Computed values

atomically adsorbed iodine on CH$_3$-covered TaSi$_2$(10$\bar{1}$2) (Si-terminated, initial CH$_3$ coverage 7.9/nm²) (A = 1.53 nm²) was studied in rev-vdW-DF2 (remark: the surface itself rearranges; an adsorbed state may be short-lived; the layer has a lower arrangement that the search missed), where its d$_{min}$(I–Ta), adsorbate I to surface Ta equals 2.95 angstrom and its d$_{min}$(I–Si), adsorbate I to surface Si equals 3.04 angstrom.